formula  case  functional  remark  activation barrier [eV]
bare molybdenum(110)  reaction CH3O3S* → CH3O2S* + O* at a full inhibitor layer of methanesulfonic acid (bound by MeSO3H → CH3SO3* + ½ H2; 5.9 per nm²), lateral cell area: 1.54 nm²  RPBE//r2SCAN+rVV10  r2SCAN+rVV10 missed its lab check on layers' densities and losses  1.15